DFT results

wurtzite AlN (P63mc), Ca on Al's site next to O on N's site, in its lowest form at each charge by r2SCAN (remark: not checked against measurements) → lowest principal value of the elastic dipole (positive if it expands the crystal) (charge 0) 9.4 eV, middle principal value of the elastic dipole (positive if it expands the crystal) (charge 0) 13.8 eV, highest principal value of the elastic dipole (positive if it expands the crystal) (charge 0) 17.8 eV
amorphous Ga2O3, O atom (bonded to 3 Ga at 1.87 to 1.88 Å), defect-free, quenched sample 5 by r2SCAN (remark: such values missed their lab check; a learned potential made the glass) → quadrupole coupling C_Q of ¹⁷O 4.75 MHz, field-gradient asymmetry η 0.31
clean ($\bar{1}$11) face of HfO$_{2}$ in the monoclinic phase, surface Hf atom (bonded to 6 O, and to O of the adsorbate; 1.3 Å below the adsorbate-free surface's top heavy atom) beside intact adsorbed EtCOOH, at a coverage of 0.76/nm² by HSE06 ΔSCF on r2SCAN+rVV10 geometries (remark: its lab check passed, but had no case like this; its calibration, in a metal, may not carry over; at best metastable, as a reacted form is lower; a bond of the surface opens; less sure for a transition metal in a compound) → core-level Hf 4f7/2 binding energy (from the vacuum level of the adsorbate-free surface, calibrated to one measured line) 21.65 eV
SiO2 on Si3N4, N atom (bonded to 1 H at 1.01 Å and 2 Si at 1.71 to 1.75 Å; 5.1 Å from the defect's centre; 2.9 Å into the amorphous Si3N4 from the other interface) at an N vacancy (charge -1; 5.8 Å into the amorphous Si3N4 from the interface) in a stack by PBEsol ΔSCF on HSE06 geometries (remark: atoms' shifts narrowly missed their lab check; one small model of the interface; a lower structure may be missing) → core-level N 1s binding-energy shift (relative to the mean line inside the amorphous Si3N4 without the defect) 0.16 eV, initial-state part of the N 1s shift (relative to the mean line inside the amorphous Si3N4 without the defect) -0.27 eV, final-state (screening) part of the N 1s shift (relative to the mean line inside the amorphous Si3N4 without the defect) 0.43 eV
amorphous Ga-Zn mixed oxide with a molar Ga-to-Zn ratio of 5:1, O atom (bonded to 3 Ga; 3.73 Å from the defect) at interstitial H (charge -1; as H on metal; nearest metals Ga at 1.6 Å, Ga at 2.3 Å, Ga at 2.6 Å, Ga at 3.0 Å and Ga at 3.2 Å) by r2SCAN (remark: not checked against measurements; a learned potential made the glass; usually not the lowest form at this charge; without the cell's charged background, about 0.2 eV higher per unit of positive charge; with the core hole its sign may differ) → initial-state O 1s binding-energy shift (relative to its element's mean in the defect-free film) 0.91 eV, initial-state O 1s binding-energy shift (relative to the same atom without the defect) 0.14 eV
F diffusion along the Σ3 (110) twist grain boundary in bcc W by PBEsol (remark: the same calculation in r2SCAN missed its lab check) → activation energy including any defect formation (along [1-12]) 1.10 eV, activation energy including any defect formation (along [1-1-1]) 1.14 eV, activation energy in the easiest direction minus the bulk's 0.06 eV, activation energy in the easiest direction minus the bulk's, plus the segregation energy -0.91 eV
splitting of chemisorbed CHCHCHCHC into adsorbed CCHCHCHC and a hydrogen adatom on Si-terminated Mo$_{5}$Si$_{3}$(110) by rev-vdW-DF2 → C-H distance in the transition state (breaking bond) 1.66 Å, magnitude of the transition state's imaginary frequency (rigid slab) 828 cm-1, net Bader charge on the adsorbate in the transition state -2.21 e, zero-point correction to the forward barrier -0.14 eV
amorphous Ga-Zn oxide (Ga:Zn = 1:5), Zn atom (neighbours O at 1.86 and 1.94 Å; H at 1.65 Å; nearest metal Ga at 2.68 Å; 1.58 Å from the defect) at an O vacancy holding one H (charge 0; as H on metal; the missing O was bonded to 1 Ga and 3 Zn; nearest metals Zn at 1.6 Å, Ga at 1.9 Å, Zn at 2.3 Å, Zn at 2.3 Å and Ga at 3.2 Å) by LAK on r2SCAN geometries (remark: not checked against measurements; a learned potential made the glass; it may ionize in a larger cell; the isotropic part lacks core polarization; this form is never the stable one in HSE06) → isotropic ⁶⁷Zn hyperfine coupling -48.0 MHz, principal ⁶⁷Zn hyperfine value (smallest in size) -41.0 MHz, principal ⁶⁷Zn hyperfine value (middle in size) -46.8 MHz, principal ⁶⁷Zn hyperfine value (largest in size) -56.2 MHz